First-principles data

According to r2SCAN+rVV10, without spin-orbit coupling, over all directions, ScIn2Cl5 (Pnma) has an average electron effective mass of 2.54 m_0.